DFT results

The reaction AlMe2* → AlMe* + Me* (further dissociation; following AlMe3 → AlMe2* + Me*; the grafted Al is bonded to two Al of the surface) on bare Al(111) (1.10 nm² cell) was studied in r2SCAN+rVV10, where its Al-C distance at the transition state (a bond that the reaction breaks) equals 2.60 Å and its lower bound on the transition state's imaginary frequency equals 141 cm-1.